First-principles data

PW91 run on GaAl₂As₃ (gallium aluminum arsenide) in Imm2, (100) surface plane, 6.0 Å film finished: ionization potential (IP) = 5.2 eV